Simulation summary

At the PBE+U level, rhombohedral Rb₄HgNi₃F₁₂ (R3̄m) shows a formation energy of -2.54 eV/atom.
At the LDA level, HgZn3S2Se2 (Pmm2) (remark: doubtful: it includes the strain energy of another functional's geometry) shows a formation energy of -0.62 eV/atom.
According to PBE+U, trigonal Mg₂CoF₆ (P3̄1c) has a formation energy of -3.32 eV/atom.
According to LDA, tetragonal SrCaHf₂O₆ (I4̄2m) has a formation energy of -3.68 eV/atom.
At the MACE-MPA-0 (machine-learned potential) level, orthorhombic SrYPt₄C₄ (F222) (remark: doubtful: it relaxed to a cell whose proportions differ from the given one's by over 8%) shows a formation energy of 0.28 eV/atom.
At the RPBE level, tetragonal NaLaZr₂O₆ (I4̄2m) (remark: doubtful: it includes the strain energy of another functional's geometry) shows a formation energy of -3.02 eV/atom.
According to r²SCAN, trigonal IrNi₃Cu₂Al₄ (P3m1) (remark: doubtful: it includes the strain energy of another functional's geometry) has a formation energy of -0.41 eV/atom.
According to r²SCAN, NiAs-type NiS has a formation energy of -0.37 eV/atom. In experiments on NiS (P63/mmc), the formation enthalpy is -92.8 kJ/mol (NiAs type, 298 K).
According to MACE-MPA-0 (machine-learned potential), orthorhombic Ta₃Nb₃Ga₄ (Amm2) has a formation energy of -0.29 eV/atom.
According to PET-OMat-S (machine-learned potential), orthorhombic Co₂IrAl (Immm) has a formation energy of -0.28 eV/atom.
According to revPBE, trigonal ScInN₂ (P3m1) has a formation energy of -0.87 eV/atom.
At the SevenNet-l3i5+D3(BJ) (machine-learned potential) level, elpasolite Rb₂NaAlF₆ shows a formation energy of -3.30 eV/atom.
According to MACE-MPA-0 (machine-learned potential), orthorhombic Sn₃GeO₈ (Cmmm) has a formation energy of -1.79 eV/atom.
At the PBE level, orthorhombic Sc₂O₃ (Fdd2) (remark: doubtful: it includes the strain energy of another functional's geometry) shows a formation energy of -3.39 eV/atom. When Sc2O3 (Ia-3) is measured, the formation enthalpy is -455.4 kcal/mol (298 K).
According to PET-MAD-S 1.6 (machine-learned potential), tetragonal Hf₂TiC₃ (I4/mmm) has a formation energy of -1.06 eV/atom.
At the SevenNet-0 (machine-learned potential) level, monoclinic Mg₅CuO₆ (Cm) shows a formation energy of -2.29 eV/atom.